## alphaII-VO(PO₄), (001) surface, terminated by O over V, from the bulk band edges
r²SCAN+rVV10 results
VBM depth below vacuum: 8.9 eV

## Nd₂US₅ (space group Pnma, #62), (011) surface, terminated by Nd over S, from the bulk band edges
r²SCAN results
remark: 4f levels left out
VBM depth below vacuum: 3.8 eV

## Ba₃SrCa₂Te₆ (space group C2/m, #12), (100) surface, terminated by Te over BaCaTe, from the bulk band edges
r²SCAN+rVV10 results
VBM depth below vacuum: 4.7 eV

## calcite-type CrBO₃, (101̄4) surface, terminated by O over CrBO, from the bulk band edges
r²SCAN+U results
VBM depth below vacuum: 6.9 eV

## Cu₂SiTe₃ (space group Cc, #9), (021) surface, terminated by half a plane of Te over Cu, Te and Si, from the bulk band edges
r²SCAN+rVV10 results
VBM depth below vacuum: 4.5 eV

## ZnO (space group P6₃mc, #186), (213̄0) surface, terminated by ZnO (out of Zn₃O₃) over Zn₂O₂ (out of Zn₃O₃) and Zn₂O₂, from the bulk band edges
r²SCAN results
VBM depth below vacuum: 6.1 eV
measured: ZnO (zincite, P63mc): ionisation energy = 7.8 eV (film, nanostructure, nanocrystalline coating, surface not cleaned in vacuum, XPS valence band edge)

## MoSbOF₉ (space group P2₁/c, #14), (101̄) surface, terminated by O over F, F (out of SbF₂), Mo, 2 F, F, F, F, F, O, SbF (out of SbF₂), F, SbF₂ and Mo, from the bulk band edges
r²SCAN+rVV10 results
VBM depth below vacuum: 9.8 eV

## pseudo-scheelite CsReO₄, (001) surface, terminated by 2 O over Cs, from the bulk band edges
r²SCAN results
VBM depth below vacuum: 7.5 eV

## SrCa(CO₃)₂ (space group Pmc2₁, #26), (010) surface, terminated by O over C, from the bulk band edges
HSE results
VBM depth below vacuum: 8.0 eV

## CuAlSeS (space group Cc), (110) surface, ending in Cu over Se and Cu, from the bulk band edges
r²SCAN results
VBM depth below vacuum: 5.2 eV

## ordered Ca₃Sb₁.₅P₀.₅ (space group P2₁/c, #14), (010) surface, terminated by Ca over Ca and CaSb, from the bulk band edges
HSE results
VBM depth below vacuum: 3.2 eV

## double perovskite Sr₂DyRuO₆, (010) surface, terminated by O over O and Sr, from the bulk band edges
r²SCAN results
remark: 4f levels left out
VBM depth below vacuum: 5.6 eV